DFT results

formula	symmetry	theory	result
ordered Sr₀.₅Ca₀.₅O	R-3m, rhombohedral	revTPSS	mh* (harmonic average over directions) 0.829 mₑ
GaAl₆P₇	I-4m2, tetragonal	HSEsol	calculated direct band gap 2.228 eV
Cs₃RbHFBr₂	Pm, monoclinic	PBEsol	enthalpy of formation -1.62 eV atom⁻¹
IrRhIn₂	P4/mmm, tetragonal	LDA	D(E) averaged from about 0.2 eV below to about 0.2 eV above EF 0.452 states/eV per atom; mean Fermi speed 4.773 10⁵ m/s